a Si dangling bond (backed by three Si) with Al in place of the Si near the interface of SiO2 on Si0.75Ge0.25(001) strained to Si, 0.8 Å into the Si0.75Ge0.25 from interface 2 by TASK (remark: one site in one model; shallow levels aren't counted) => charge state stable throughout the band gap of Si0.75Ge0.25 0.00 e